DFT results

Formula & Space group & Method & Atomic volume [Å^3/atom] \\
\hline
tetragonal CoNi$_2$Pt & I$\bar{4}$m2, tetragonal & r²SCAN & 12.0 \\
hexagonal CaTa$_4$S$_8$ & P6$_3$/mmc, hexagonal & r²SCAN & 21.2 \\
monoclinic C$_{12}$H$_{12}$CoS & C2, monoclinic & r2SCAN+rVV10 & 9.6 \\
orthorhombic Rh$_2$SiAs & Pmc2$_1$, orthorhombic & r²SCAN & 14.7 \\
monoclinic Cs$_2$Tl$_2$CdF$_6$ & C2/m, monoclinic & r²SCAN & 24.5 \\
tetragonal Ta$_2$CoRu$_5$B$_2$ & P4/mbm, tetragonal & r²SCAN & 12.6 \\
rhombohedral RbBiBe$_2$F$_8$ & R32, rhombohedral & r²SCAN & 14.8 \\
cubic Rb$_3$AsO$_3$ & P2$_1$3, cubic & r²SCAN & 22.3 \\
monoclinic SmMoO$_4$ & C2/c, monoclinic & r2SCAN+U & 12.8 \\
tetragonal FrLiZnS$_2$ & I$\bar{4}$m2, tetragonal & r²SCAN & 23.9 \\
Sn6PTe3S2 & C2/m & r2SCAN+rVV10 & 27.0 \\
tetragonal Y$_2$MgPd & P4/mmm, tetragonal & r²SCAN & 24.4 \\